1. InGa3P2Sb2 in Cm: PBEsol mean distance from P to its 4 nearest neighbours 2.455 Å
2. SrCu2O3 in Pmmn: PBE+D3(BJ) density of states within about 0.4 eV of the Fermi level 0.312 states/eV per atom
3. alpha-germanium nitride, neutral V_Ge defect (site 2 of 2), 28-atom cell, N-rich growth conditions: PBE formation energy 8.92 eV
4. Ru in Fm-3m, (111) surface, 13.2 Å film: LDA work function 5.34 eV [experimental value: Ru (hexagonal close packed, P63/mmc): work function 4.71 eV]
5. Ti2Ni2GeSi in Pmn21: SevenNet-l3i5 (machine-learned potential) lowest optical phonon at the zone centre (negative if imaginary) 111.2 cm⁻¹
6. Cd2AsBr in P3m1, (11-20) surface, 4.4 Å film: PBEsol+D3(BJ) ionization potential 5.59 eV
7. BiAsSeTe2 in R3m: PET-OMAD-S+D3(BJ) (machine-learned potential) volume 26.7 Å³ per atom
8. InSbSe3, neutral Se vacancy (next to 4 In and 2 Sb) in a sheet, 20-atom cell: LDA (remark: doubtful) density of states within about 0.4 eV of the Fermi level 0.176 states/eV per atom